DFT results

compound	symmetry	case	theory	remark	result
WMo7	R-3m	Nb_Mo (site 1 of 3), 1-in-28 replacement	HSE06	-	DOS near EF (about ±0.4 eV) 0.430 states/eV per atom
MgNiSi	P4/nmm	Al_Ni, 1-in-8 replacement	HSEsol	-	DOS near EF (about ±0.4 eV) 0.344 states/eV per atom
GeSi5C2	P3m1	S_C (next to 4 Si), 1-in-8 replacement	MS-PBEl	doubtful: the cell, or its vacuum, may be too small for this result	DOS near EF (about ±0.4 eV) 0.109 states/eV per atom
In2CuMnS4	I-42m	-	r2SCAN	-	DOS near EF (about ±0.4 eV) 0.345 states/eV per atom; spin polarisation in the vicinity of the Fermi level -42.66 %; highest spin moment of any atom 4.206 Bohr magnetons
CrMnRh6	P-6m2	neutral B interstitial, 24-atom cell	PBEsol	doubtful	DOS near EF (about ±0.4 eV) 1.116 states/eV per atom; spin polarisation in the vicinity of the Fermi level 17.19 %; net spin magnetization integrated over the cell 6.479 Bohr magnetons; highest spin moment of any atom 2.713 Bohr magnetons
Sc3GeS2	P-3m1	Co substituting for Ge, 1 in 4	HSE06	-	DOS near EF (about ±0.4 eV) 0.360 states/eV per atom
TiAl3-type Pd3In	-	Au_Pd (site 1 of 2), 1-in-24 replacement	optPBE-vdW	-	DOS near EF (about ±0.4 eV) 0.480 states/eV per atom
CaYPt2	P4/mmm	Y_Pt⁰, calculated in a cell of 32 atoms	optB88-vdW	-	DOS near EF (about ±0.4 eV) 0.505 states/eV per atom
RhRu3Ni2	Pm	-	HSE06	doubtful: a missing or small moment may come from starting with too little spin, or none	DOS near EF (about ±0.4 eV) 0.821 states/eV per atom
FeNi3B2	Fmm2	-	LDA	-	DOS near EF (about ±0.4 eV) 0.815 states/eV per atom; spin polarisation in the vicinity of the Fermi level -22.86 %; highest spin moment of any atom 1.582 Bohr magnetons
Lu5Rh3	P63/mcm	neutral Lu vacancy (8-fold site), 32-atom cell	PBEsol	-	DOS near EF (about ±0.4 eV) 0.617 states/eV per atom
Y2ZrInC	P4/mmm	Zn_In, 1-in-6 replacement	MVS	-	DOS near EF (about ±0.4 eV) 0.396 states/eV per atom
MgPtZn	F-43m	-	r²SCAN+D3(BJ)-ATM	doubtful	DOS near EF (about ±0.4 eV) 0.326 states/eV per atom
Zr2GaC	R3m	In_Ga, 1-in-7 replacement	AM05	-	DOS near EF (about ±0.4 eV) 0.444 states/eV per atom
Sr2MgCu3As4	C222	-	PBEsol	-	DOS near EF (about ±0.4 eV) 0.153 states/eV per atom
RuO2	C2/m	Cl_O (site 1 of 3), 1-in-24 replacement	r2SCAN	-	DOS near EF (about ±0.4 eV) 0.556 states/eV per atom